Simulation summary

With r2SCAN, we obtain for Ti3AuH3 [Pm-3n] a 3d-projected local density of states at the Fermi level per eV per titanium atom of 0.71, a 5d-projected local density of states at the Fermi level per eV per gold atom of 0.11 and a 1s-projected local density of states at the Fermi level per eV per hydrogen atom of 0.005.
Calculations on monoclinic Y3Pt4Ga2 [C2/m, No. 12] with r2SCAN yield a 4d-projected local density of states at the Fermi level per eV per yttrium atom of 0.74, a 5d-projected local density of states at the Fermi level per eV per platinum atom of 0.25, a 4s-projected local density of states at the Fermi level per eV per gallium atom of 0.053 and a 4p-projected local density of states at the Fermi level per eV per gallium atom of 0.81.
Calculations on orthorhombic HfZr2Ir2PdAl3 [Amm2, No. 38] with r2SCAN yield a 5d-projected local density of states at the Fermi level per eV per hafnium atom of 0.43, a 4d-projected local density of states at the Fermi level per eV per zirconium atom of 0.51, a 5d-projected local density of states at the Fermi level per eV per iridium atom of 0.41, a 4d-projected local density of states at the Fermi level per eV per palladium atom of 0.12 and a 3p-projected local density of states at the Fermi level per eV per aluminum atom of 0.31.
With r2SCAN+rVV10, we obtain for TaNi2TeSe2 [P21/m] a 3d-projected local density of states at the Fermi level per eV per nickel atom of 0.66, a 5d-projected local density of states at the Fermi level per eV per tantalum atom of 0.32, a 5s-projected local density of states at the Fermi level per eV per tellurium atom of 0.007, a 5p-projected local density of states at the Fermi level per eV per tellurium atom of 0.29 and a 4p-projected local density of states at the Fermi level per eV per selenium atom of 0.28.